* InGaAlP3 (space group P3m1), +2.25% biaxial strain in the (11-20) plane: GGA-PBEsol strain perpendicular to the (11-20) plane -1.315 %
* Sn3SiGe4 (space group P3m1), -1.2% biaxial strain in the (11-20) plane: GGA-PBEsol strain perpendicular to the (11-20) plane 0.681 %
* rhombohedral Ge$_5$SiN$_8$ (space group R-3m), +1.5% biaxial strain in the (11-20) plane: GGA-PBE strain perpendicular to the (11-20) plane -0.548 %
* HfC (space group R3m), -2.4% biaxial strain in the (11-20) plane: GGA-PBEsol strain perpendicular to the (11-20) plane 3.755 %
* trigonal Ga$_2$AlP$_2$N (space group P3m1), -0.5% biaxial strain in the (11-20) plane: GGA-PBEsol strain perpendicular to the (11-20) plane 0.406 %
* wurtzite MgTe, -2% biaxial strain in the (11-20) plane: GGA-PBEsol strain perpendicular to the (11-20) plane 2.354 %
* NiAs-type NiBi (space group P6$_3$/mmc), -1.6% biaxial strain in the (11-20) plane: GGA-PBEsol strain perpendicular to the (11-20) plane 1.753 %
* trigonal Mg$_2$CdZnO$_4$ (space group P3m1), +1.2% biaxial strain in the (11-20) plane: GGA-PBE strain perpendicular to the (11-20) plane -1.221 %